- Al₇As₂Sb₅ (R3m): LDA m_h* (harmonic average over directions) 0.184 m_e
- ordered Cd₀.₅Hg₀.₂₅Zn₀.₂₅Te (Amm2): LDA m_h* (harmonic average over directions) 0.082 m_e
- NaAgGa2Te4 (I-4): SOGGA m_h* (harmonic average over directions) 0.218 m_e, maximum phonon frequency at Γ (simulation cell) 208.3 cm⁻¹
- Ba3Y4O9 (R-3): LDA m_h* (harmonic average over directions) 1.159 m_e
- MgY2O4 (Cmcm): r2SCAN (remark: doubtful) m_h* (harmonic average over directions) 1.181 m_e
- KSnSe₂S (P1̄): r²SCAN+D3(BJ) m_h* (harmonic average over directions) 1.365 m_e
- RbYIn₂I₆ (R3): r2SCAN m_h* (harmonic average over directions) 0.804 m_e
- LiZn2AlO4 (I-42m): r²SCAN+D3(BJ)-ATM m_h* (harmonic average over directions) 1.067 m_e
- distrontium silicate (I4/mmm): TM m_h* (harmonic average over directions) 1.168 m_e
- ordered Rb₀.₅K₀.₅BrF (Cmcm): r2SCAN (remark: doubtful) m_h* (harmonic average over directions) 1.953 m_e
- Ca2HgO2Cl2 (C2/m): r²SCAN+D3(BJ) m_h* (harmonic average over directions) 2.088 m_e
- Cu₂ZnBr₄ (P4̄2m): AM05 m_h* (harmonic average over directions) 1.094 m_e, G_H 10.45 GPa, VRH-averaged elastic modulus E 27.51 GPa, elastic modulus C11 33.21 GPa, elastic modulus C12 19.79 GPa